Computed values

At the B2GP-PLYP-D3(BJ)//ωB97X-D3(BJ) level, the gas-phase dissociation HfClBr → HfBr + Cl (remark: not checked against measurements; spin-contaminated) shows a D_0 of 5.28 eV.
According to optB88-vdW//r²SCAN+rVV10, bis(cyclopentadienyl)dihydridomolybdenum adsorbed on methylated amorphous SiO2 (a model of SiOCH), with 2.8 Si-CH3 and 1.4 OH per nm² (1.45 nm² cell) (remark: not checked against measurements; one patch of a glass that a learned potential made; the slab may have a lower form) has a molecular adsorption energy (negative if bound) of -1.05 eV.
According to HSE06 on r²SCAN geometries, a Zn atom (bonded to 4 O at 1.91 to 2.26 Å) in amorphous In-Ga-Zn oxide (In:Ga:Zn = 3:1:2) (defect-free, quenched sample 3) (remark: such values missed their lab check; a learned potential made the glass) has a ⁶⁷Zn quadrupole coupling constant (C_Q) of 38.0 MHz.
At the LDA on r²SCAN+rVV10 geometries level, La in place of Hf at the 180° domain wall on (100) in polar orthorhombic (Pca21) HfO2 (with the tetragonal pattern kept and the polar layers in register, charge -1, defect at (0.5, 0, 0.5) of the non-polar parent's cell, one defect per 51 Å² of wall) (remark: not checked against measurements; uncorrected for its images' field, which can attract the wall) shows an abs(ΔE) between the two domains of 0.002 eV.
According to LAK + Landauer transport, Si at the Σ9 symmetric tilt GB in fcc Ir with boundary plane (221) and tilt axis [1$\bar{1}$0] (interstitial, 2.25 solute atoms per nm²) (remark: the same calculation in r2SCAN missed its lab check on pure metals' clean boundaries; may not be converged) has an additional specific resistance due to the solute of 0.084 fΩ m², an ASR (area-specific resistance) of 0.758 fΩ m², a mean electron reflection probability of 59.4 % and a specific Landauer conductance (per unit area) of 0.7830 ×10¹⁵ S/m².
At the rev-vdW-DF2 level, SiH$_{2}$Br on Si-terminated C54-TiSi$_{2}$(111) (remark: this method missed its lab check) shows a ΔE$_{f}$ (vs. SiH$_{4}$(g), HBr(g), H$_{2}$(g)) of -1.43 eV.
According to optB88-vdW//rev-vdW-DF2, the reaction cyclo[CH(SiCl3)CHCHCHCH]* → (Cp)* + SiCl3* on Ni/Si-terminated NiSi(111) (remark: not checked against measurements) has a Δ$_{r}$E for separately adsorbed species of -0.78 eV.
At the r²SCAN level, a N-on-C substitution paired with an O interstitial defect (N$_{\mathrm{C}}$–O$_{\mathrm{i}}$) in 4H-SiC (4H polytype, charge -1, Cs symmetry, local vibrational mode: the highest of 2 found about its light atoms) (remark: further local modes may be missing) shows a harmonic frequency ω of 1039 cm^-1 and a harmonic LVM frequency with the defect's ¹⁶O replaced by ¹⁸O of 1011 cm^-1.